Calculated properties

| Crystal | Symmetry | Case | Theory | Remark | ²⁵Mg nuclear quadrupole coupling constant [MHz] | η | Local spin population from Voronoi analysis [electrons] | Local s-channel spin population (PAW-sphere projection) [electrons] | Local p-channel spin population (PAW-sphere projection) [electrons] | d contribution to the site's PAW-sphere spin magnetisation [electrons] |
|---|---|---|---|---|---|---|---|---|---|---|
| MgO | Fm-3m | Na on Mg's site next to Na on Mg's site, charge -1, spin 1/2, about C2v symmetry, nucleus: Mg with 6 O at 2.03 to 2.12 Å, 2.05 Å from the atom with the most spin, mean of 2 alike | HSE06 | HSE06, which gave the structure, may spread the hole too far | -2.64 | 0.71 | -0.003 | -0.002 | -0.001 | 0.001 |